formula; space group; method; result
Hf₇Cu₄S₁₆; R3m, No. 160; r²SCAN; "m*_DOS (electrons) 0.38 mₑ; effective density of states at the conduction band edge at 300 K 6e+18 per cm³; energy separation to the next conduction band 0.33 eV; hole eff. mass 1.2 mₑ; valence-band density-of-states effective mass 3.2 mₑ; N_v at 300 K 1.4e+20 per cm³"
HfFr₂S₃; Cmcm, No. 63; r2SCAN+rVV10; "m*_DOS (electrons) 2.2 mₑ; effective density of states at the conduction band edge at 300 K 8.4e+19 per cm³; energy separation to the next conduction band 0.77 eV; hole eff. mass 0.77 mₑ; valence-band density-of-states effective mass 2.4 mₑ; N_v at 300 K 9.3e+19 per cm³"
C₁₀H₇Br₂NO₂; P-1, No. 2; r2SCAN+rVV10; "m*_DOS (electrons) 12 mₑ; effective density of states at the conduction band edge at 300 K 1.1e+21 per cm³; energy separation to the next conduction band 0.00 eV; hole eff. mass 4.4 mₑ; valence-band density-of-states effective mass 4.0 mₑ; N_v at 300 K 2e+20 per cm³"
Ta3TeI4Br3; P3m1; r2SCAN+rVV10; "m*_DOS (electrons) 6.4 mₑ; effective density of states at the conduction band edge at 300 K 4e+20 per cm³; energy separation to the next conduction band 0.91 eV; hole eff. mass 7.2 mₑ; valence-band density-of-states effective mass 14 mₑ; N_v at 300 K 1.3e+21 per cm³"
PaYbSr₂O₆; R-3m, No. 166; r²SCAN; "m*_DOS (electrons) 14 mₑ; effective density of states at the conduction band edge at 300 K 1.3e+21 per cm³; CB1–CB2 separation within the CBM spin channel 1.99 eV; exchange splitting between the conduction band minima of the two spin channels 2.03 eV; hole eff. mass 3.6 mₑ; valence-band density-of-states effective mass 6.0 mₑ"
TaGaCdO₅; C2/c, No. 15; r²SCAN; "m*_DOS (electrons) 0.43 mₑ; effective density of states at the conduction band edge at 300 K 7e+18 per cm³; energy separation to the next conduction band 1.04 eV; hole eff. mass 2.8 mₑ; valence-band density-of-states effective mass 5.4 mₑ; N_v at 300 K 3.2e+20 per cm³"
thortveitite-type Ni₂As₂O₇; -; r2SCAN+U; "m*_DOS (electrons) 0.36 mₑ; effective density of states at the conduction band edge at 300 K 5.5e+18 per cm³; CB1–CB2 separation within the CBM spin channel 0.75 eV; hole eff. mass 7.6 mₑ; valence-band density-of-states effective mass 9.4 mₑ; N_v at 300 K 7.2e+20 per cm³"
NH4CH2O2N; Ibam; r2SCAN+rVV10; "m*_DOS (electrons) 0.65 mₑ; effective density of states at the conduction band edge at 300 K 1.3e+19 per cm³; energy separation to the next conduction band 1.02 eV; hole eff. mass 11 mₑ; valence-band density-of-states effective mass 18 mₑ; N_v at 300 K 1.9e+21 per cm³"
AmNpBa₂O₆; Fm-3m, No. 225; r²SCAN; "m*_DOS (electrons) 5.6 mₑ; effective density of states at the conduction band edge at 300 K 3.3e+20 per cm³; CB1–CB2 separation within the CBM spin channel 0.06 eV; hole eff. mass 2.9 mₑ; valence-band density-of-states effective mass 3.9 mₑ; N_v at 300 K 1.9e+20 per cm³"
NASICON-type RbHf₂P₃O₁₂; -; r²SCAN; "m*_DOS (electrons) 4.3 mₑ; effective density of states at the conduction band edge at 300 K 2.2e+20 per cm³; energy separation to the next conduction band 0.00 eV; hole eff. mass 3.1 mₑ; valence-band density-of-states effective mass 3.0 mₑ; N_v at 300 K 1.3e+20 per cm³"
C₃₈H₃₂Cl₄Si₂; P-1, No. 2; r2SCAN+rVV10; "m*_DOS (electrons) 2.1 mₑ; effective density of states at the conduction band edge at 300 K 7.8e+19 per cm³; energy separation to the next conduction band 0.56 eV; hole eff. mass 2.1 mₑ; valence-band density-of-states effective mass 4.9 mₑ; N_v at 300 K 2.7e+20 per cm³"
PaHS₂; R3m, No. 160; r2SCAN+rVV10; "m*_DOS (electrons) 11 mₑ; effective density of states at the conduction band edge at 300 K 9.6e+20 per cm³; energy separation to the next conduction band 0.27 eV; hole eff. mass 1.3 mₑ; valence-band density-of-states effective mass 5.2 mₑ; N_v at 300 K 3e+20 per cm³"
RhTlRb₂F₆; Fm-3m, No. 225; r²SCAN; "m*_DOS (electrons) 11 mₑ; effective density of states at the conduction band edge at 300 K 9e+20 per cm³; energy separation to the next conduction band 0.00 eV; hole eff. mass 28 mₑ; valence-band density-of-states effective mass 39 mₑ; N_v at 300 K 6.1e+21 per cm³"
LaPbRbCl₆; P-31c, No. 163; r2SCAN+rVV10; "m*_DOS (electrons) 34 mₑ; effective density of states at the conduction band edge at 300 K 5e+21 per cm³; energy separation to the next conduction band 0.00 eV; hole eff. mass 19 mₑ; valence-band density-of-states effective mass 19 mₑ; N_v at 300 K 2.2e+21 per cm³"
KRb₂SbF₆; R3, No. 146; r²SCAN; "m*_DOS (electrons) 7.2 mₑ; effective density of states at the conduction band edge at 300 K 4.9e+20 per cm³; energy separation to the next conduction band 0.49 eV; hole eff. mass 13 mₑ; valence-band density-of-states effective mass 25 mₑ; N_v at 300 K 3.1e+21 per cm³"
Fr2AgAlI6; Fm-3m; r2SCAN+rVV10; "m*_DOS (electrons) 0.16 mₑ; effective density of states at the conduction band edge at 300 K 1.5e+18 per cm³; energy separation to the next conduction band 3.95 eV; hole eff. mass 1.3 mₑ; valence-band density-of-states effective mass 4.8 mₑ; N_v at 300 K 2.7e+20 per cm³"
AuPdAgO₄; Imma, No. 74; r²SCAN; "m*_DOS (electrons) 9.0 mₑ; effective density of states at the conduction band edge at 300 K 6.7e+20 per cm³; energy separation to the next conduction band 0.24 eV; hole eff. mass 2.1 mₑ; valence-band density-of-states effective mass 3.4 mₑ; N_v at 300 K 1.6e+20 per cm³"
Ti₃La₃O₈Se₂; P2₁/m, No. 11; r2SCAN+U; "m*_DOS (electrons) 2.8 mₑ; effective density of states at the conduction band edge at 300 K 1.2e+20 per cm³; CB1–CB2 separation within the CBM spin channel 0.01 eV; hole eff. mass 31 mₑ; valence-band density-of-states effective mass 9.4 mₑ; N_v at 300 K 7.2e+20 per cm³"
ZrAgBaF₇; Pnma, No. 62; r²SCAN; "m*_DOS (electrons) 0.72 mₑ; effective density of states at the conduction band edge at 300 K 1.5e+19 per cm³; energy separation to the next conduction band 0.40 eV; hole eff. mass 37 mₑ; valence-band density-of-states effective mass 21 mₑ; N_v at 300 K 2.4e+21 per cm³"
K3CaMg2H9; P-3m1; r²SCAN; "m*_DOS (electrons) 1.2 mₑ; effective density of states at the conduction band edge at 300 K 3.5e+19 per cm³; energy separation to the next conduction band 0.92 eV; hole eff. mass 2.9 mₑ; valence-band density-of-states effective mass 11 mₑ; N_v at 300 K 9.2e+20 per cm³"
FeCu₂I₄; I-42m, No. 121; r2SCAN+U+rVV10; "m*_DOS (electrons) 7.4 mₑ; effective density of states at the conduction band edge at 300 K 5e+20 per cm³; CB1–CB2 separation within the CBM spin channel 0.04 eV; hole eff. mass 2.3 mₑ; valence-band density-of-states effective mass 4.8 mₑ; N_v at 300 K 2.6e+20 per cm³"
ZnMgGeO₄; Imma, No. 74; r²SCAN; "m*_DOS (electrons) 0.30 mₑ; effective density of states at the conduction band edge at 300 K 4.1e+18 per cm³; energy separation to the next conduction band 1.70 eV; hole eff. mass 2.1 mₑ; valence-band density-of-states effective mass 6.6 mₑ; N_v at 300 K 4.2e+20 per cm³"
NpGdPO; Pmc2₁, No. 26; r²SCAN; "m*_DOS (electrons) 1.7 mₑ; effective density of states at the conduction band edge at 300 K 5.5e+19 per cm³; CB1–CB2 separation within the CBM spin channel 0.09 eV; hole eff. mass 1.2 mₑ; valence-band density-of-states effective mass 1.4 mₑ; N_v at 300 K 4.3e+19 per cm³"
Rb₂SiOSe₂; C2/m, No. 12; r2SCAN+rVV10; "m*_DOS (electrons) 0.36 mₑ; effective density of states at the conduction band edge at 300 K 5.3e+18 per cm³; energy separation to the next conduction band 1.21 eV; hole eff. mass 4.0 mₑ; valence-band density-of-states effective mass 5.5 mₑ; N_v at 300 K 3.3e+20 per cm³"
Rb2ZnMnCl6; Fm-3m; r2SCAN+U+rVV10; "m*_DOS (electrons) 0.34 mₑ; effective density of states at the conduction band edge at 300 K 5e+18 per cm³; CB1–CB2 separation within the CBM spin channel 1.22 eV; hole eff. mass 0.73 mₑ; valence-band density-of-states effective mass 1.6 mₑ; N_v at 300 K 5.2e+19 per cm³"
BaSrTe4; P4/nbm; r2SCAN+rVV10; "m*_DOS (electrons) 1.9 mₑ; effective density of states at the conduction band edge at 300 K 6.6e+19 per cm³; energy separation to the next conduction band 0.14 eV; hole eff. mass 0.40 mₑ; valence-band density-of-states effective mass 0.51 mₑ; N_v at 300 K 9e+18 per cm³"
MoCs₃F₇; P4/mbm, No. 127; r2SCAN+U; "m*_DOS (electrons) 11 mₑ; effective density of states at the conduction band edge at 300 K 9.2e+20 per cm³; CB1–CB2 separation within the CBM spin channel 0.00 eV; exchange splitting between the conduction band minima of the two spin channels 1.06 eV; valence-band density-of-states effective mass 20 mₑ; N_v at 300 K 2.3e+21 per cm³"
Rb2SnW3O12; C2; r²SCAN; "m*_DOS (electrons) 6.5 mₑ; effective density of states at the conduction band edge at 300 K 4.1e+20 per cm³; energy separation to the next conduction band 0.49 eV; hole eff. mass 5.8 mₑ; valence-band density-of-states effective mass 12 mₑ; N_v at 300 K 1.1e+21 per cm³"
Rb2H2Cl3F; Fmm2; r²SCAN; "m*_DOS (electrons) 0.47 mₑ; effective density of states at the conduction band edge at 300 K 8e+18 per cm³; energy separation to the next conduction band 1.54 eV; hole eff. mass 1.7 mₑ; valence-band density-of-states effective mass 3.8 mₑ; N_v at 300 K 1.9e+20 per cm³"
Ni₅GeO₁₀B₂; Pmc2₁, No. 26; r2SCAN+U; "m*_DOS (electrons) 0.42 mₑ; effective density of states at the conduction band edge at 300 K 6.8e+18 per cm³; CB1–CB2 separation within the CBM spin channel 0.68 eV; exchange splitting between the conduction band minima of the two spin channels 0.04 eV; hole eff. mass 3.2 mₑ; valence-band density-of-states effective mass 5.5 mₑ"
double perovskite MgLaNaTeO₆; -; r²SCAN; "m*_DOS (electrons) 0.54 mₑ; effective density of states at the conduction band edge at 300 K 9.9e+18 per cm³; energy separation to the next conduction band 1.27 eV; hole eff. mass 2.5 mₑ; valence-band density-of-states effective mass 6.0 mₑ; N_v at 300 K 3.6e+20 per cm³"
C₅H₇Cl₂N₅; Pnma, No. 62; r2SCAN+rVV10; "m*_DOS (electrons) 2.4 mₑ; effective density of states at the conduction band edge at 300 K 9.6e+19 per cm³; energy separation to the next conduction band 0.00 eV; hole eff. mass 2.2 mₑ; valence-band density-of-states effective mass 4.9 mₑ; N_v at 300 K 2.7e+20 per cm³"